DFT-HSE06 gives interstitial Si (Siᵢ) in 4H-SiC (4H polytype, charge +3, spin 1/2, about C3v symmetry, nucleus: C with 4 Si at 1.89 to 1.91 Å, 2.68 Å from the atom with the most spin, mean of 3 alike) (remark: this charge is never the stable one) a carbon-13 contact hyperfine coupling of 20.5 MHz, a b(¹³C) (where A∥ = a + 2b) of 3.99 MHz, a site spin magnetisation (Voronoi-cell integration) of 0.044 electrons, a local s-channel spin population (PAW-sphere projection) of 0.004 electrons and a p-orbital spin population in the atom's PAW sphere of 0.018 electrons.